DFT results

At the PBEsol level, In₂ScAlO₆ (P6̄m2, hexagonal) shows a modulus of rigidity (Hill average) of 71.56 GPa, a Hill Young's modulus E_H of 189.4 GPa, an elastic stiffness constant C11 of 274.6 GPa, an elastic stiffness constant C12 of 161.1 GPa and an elastic stiffness constant C13 of 115.0 GPa. At the PBEsol level, Li8O3S (P-42m) shows a cell volume per atom of 14.0 Å³/atom.